Q: What does r2SCAN+U+rVV10 give for Mo2Co2Te2O13 in #1?
A: The density is 4.33 g cm⁻³ and the decomposition energy ΔE_d (compound minus competing phases) is 212 meV atom⁻¹.

Task: estimate the HSE06 result for BiAg2IO6 in #148.
Answer: calculated smallest direct gap 2.83 eV

Task: estimate the r²SCAN result for the (10-12) face of Co3Fe5Hf2Sc2 in #187.
Answer: surface formation energy 2.37 J m⁻²

Task: estimate the r²SCAN result for KSrNbVO6 in I4122.
Answer: heat of formation -2.88 eV atom⁻¹

Task: estimate the r²SCAN result for Mn5Ta4Li6H30 in #82.
Answer: density 6.03 g cm⁻³, decomposition energy ΔE_d (compound minus competing phases) -22 meV atom⁻¹, cohesive energy of the solid 3.06 eV atom⁻¹ and N(E_F) 0.10 per eV per atom

Task: estimate the r²SCAN result for AlIn5Nb in #2.
Answer: magnetic moment per atom 0.00 μB per atom

Q: What does r²SCAN give for Pa2GeS in #141?
A: The volume per atom is 22.9 Å³/atom.

Q: What does r²SCAN give for Ba2Cu2Se3 in P-1?
A: The density is 4.93 g cm⁻³, the decomposition energy ΔE_d (compound minus competing phases) is 52 meV atom⁻¹ and the cohesive energy of the solid is 4.16 eV atom⁻¹.

Task: estimate the HSE06 result for RbPaN2 in R-3m.
Answer: calculated smallest direct gap 3.31 eV

Q: What does r²SCAN give for ScTi2VRu8Ge3As in P4/mmm (no spin)?
A: The density is 9.69 g cm⁻³, the cohesive energy of the solid is 5.79 eV atom⁻¹ and the N(E_F) is 0.515 per eV per atom.

Task: estimate the r²SCAN result for Zr2SiN4 in #187.
Answer: magnetic moment per atom 0.00 μB per atom

Q: What does r2SCAN+U give for TiLa3O6 in #1?
A: The calculated smallest direct gap is 0.90 eV.

Task: estimate the r2SCAN+rVV10 result for Au3Sc2P4 in #1.
Answer: density 7.73 g cm⁻³, decomposition energy ΔE_d (compound minus competing phases) 91 meV atom⁻¹, cohesive energy of the solid 4.51 eV atom⁻¹ and N(E_F) 0.13 per eV per atom

Task: estimate the r2SCAN+rVV10 result for CaBiAsO4Cl2 in #2.
Answer: volume per atom 18.8 Å³/atom

Task: estimate the r²SCAN result for HfScGe2N5 in #62.
Answer: magnetic moment per atom 0.00 μB per atom

Task: estimate the HSE06 result for ScSiCN in #186.
Answer: calculated smallest direct gap 3.43 eV

Task: estimate the r²SCAN result for SrInO4N in #14.
Answer: magnetic moment per atom 0.00 μB per atom

Q: What does r2SCAN+rVV10 give for TiAl2AuS5 in #7?
A: The volume per atom is 19.2 Å³/atom.

Task: estimate the r2SCAN+rVV10 result for Sc2Mn2Se5 in #139 (remark: the magnetic order is undecided).
Answer: max. atomic moment 4.20 μB, volume magnetization μ_0M 0.03 T, abs((N_↑ − N_↓)/(N_↑ + N_↓)) at E_F 43 % and ferromagnetic stabilization energy relative to the lowest competing magnetic order -9 meV per magnetic atom

Q: What does r²SCAN give for ZnAg2Tc in #162?
A: The magnetic moment per atom is 0.00 μB per atom.

Q: What does r²SCAN give for Zn2BaS3 in #60?
A: The heat of formation is -1.41 eV atom⁻¹.

Q: What does r2SCAN+rVV10 give for Sc2GeS5 in #44?
A: The volume per atom is 21.4 Å³/atom.

Q: What does r²SCAN give for BaCo2N2 in P-3m1?
A: The heat of formation is -0.06 eV atom⁻¹.

Task: estimate the r²SCAN result for Cr2NbP2 in #147.
Answer: modulus of rigidity 47 GPa and Young's modulus E 110 GPa